Calculated properties

- cubic Ba3SiO5 (P-43m), substitutional Bi impurity at the Si site (BiSi), 1/4 substitution: DD-r²SCANH computed gap between filled and empty levels 3.125 eV, net spin moment of the cell 1 μB, largest spin moment on one atom 0.219 μB
- β-Li3TaO4 (C2/c), Pt substituting for Li (site 3 of 3), 1 in 12: WC computed gap between filled and empty levels 0.168 eV